compound & system & theory & remark & E$_{vac}$ − E$_{CBM}$ [eV] \\
\hline
VSeTe & sheet, +3% uniaxial strain along a shortest lattice vector & PBE & - & 5.04 \\
BiInSe$_2$Te & 2D form, +1% biaxial strain in its plane & PBE0@PBE & doubtful & 4.34 \\
GeTe & 2D form, +1% biaxial strain in its plane & WC & - & 3.50 \\
MnBi$_2$Te$_4$ & 2D form & WC & - & 4.14 \\
Pt$_4$Tl$_2$Bi$_3$Br$_3$ & 2D form, on the lattice of Pt4Tl2Bi3I3 & vdW-DF-cx & doubtful & 3.93 \\
ordered WS$_{1.5}$Se$_{0.5}$ & 2D form & HSE03 & doubtful & 3.81 \\
SnSb$_2$Te$_4$ & 2D form, +0.8% biaxial strain in its plane & PBE & - & 4.43 \\
ZrSn2S6 & sheet & PBE & - & 5.69 \\
BiSbSe2Te & sheet & r2SCAN & - & 4.73 \\
BiSBr & sheet & PBEsol & - & 5.05 \\
PbBi$_2$Se$_4$ & 2D form & WC & - & 5.10 \\
Bi5SbS9 & sheet, +2% biaxial strain in its plane & PBE & - & 5.51 \\
WS$_2$ & 2D form, +0.75% biaxial strain in its plane & LDA & - & 4.08 \\
ordered In$_{0.5}$Ga$_{0.5}$Te & 2D form & PBEsol & doubtful & 3.95 \\
ordered MoS$_{1.5}$Te$_{0.5}$ & 2D form & PBE & - & 3.95 \\
AlN & 2D form & MS2 & - & 2.22 \\
ordered InSe$_{0.75}$S$_{0.25}$ & 2D form, +1.6% biaxial strain in its plane & SCAN & doubtful & 4.55 \\
GaSbSe$_3$ & 2D form & MS2 & doubtful & 4.44 \\
ordered In$_{0.75}$Ga$_{0.25}$Se$_{0.75}$S$_{0.25}$ & 2D form, +0.75% biaxial strain in its plane & HSE06 & - & 4.28 \\
Hf$_4$ZrSnS$_{12}$ & 2D form & HSEsol & - & 5.53 \\
WPCl & 2D form & PBE & doubtful & 5.51 \\
Bi$_2$Te$_3$ & 2D form & PBE+D4 & - & 4.36 \\
Zr2N2ClBr & sheet & HSE06@PBE & doubtful & 3.96 \\
PTeAsSe$_2$ & 2D form & HSE06 & doubtful: the step to a band edge, which was taken from another method's bands, may not hold here & 4.56 \\